DFT results

crystal; space group; case; method; remark; result; experimental value
Ac2SeSCl2; P-4m2, No. 115; -; rVV10; doubtful: it includes the strain energy of another functional's geometry; AcSCl–AcSeCl mixing energy (F-43m endmembers as reference) 3.346 meV atom⁻¹; -
Ta2WZrC4; Cmmm; -; DFT (r2SCAN); -; average volume per atom 11.3 Å^3/atom; -
Ti4MoAl3; I4/mmm, No. 139; -; hybrid DFT (HSE06); doubtful: it includes the strain energy of another functional's geometry; heat of formation -0.39 eV per atom; -
HfNbC2; P4/mmm, No. 123; -; DFT (r2SCAN); -; "density of electronic states g(E) within roughly 0.2 eV on either side of the Fermi level 0.275 states/eV per atom; Fermi-surface average of v_F 7.659 10⁵ m/s"; -
CoIr3Sb4Te4; R3, No. 146; -; hybrid DFT (HSE06); without LO-TO splitting; highest phonon wavenumber at q = 0 (without LO–TO splitting) 248 cm-1; -
GeSbTe3; R3m; -; DFT-LDA; without LO-TO splitting; highest phonon wavenumber at q = 0 (without LO–TO splitting) 186 cm-1; -
ReRh2; Cmcm, No. 63; +2% (010) biaxial strain; hybrid DFT (HSE06); -; calculated band gap 0.00 eV; -
6H-SiC; P63mc; +2.4% biaxial strain in the (0001) plane; DD-PBE0; -; calculated band gap 2.78 eV; unstrained SiC (6H, P63mc): band gap 3.03 eV (0 K, indirect)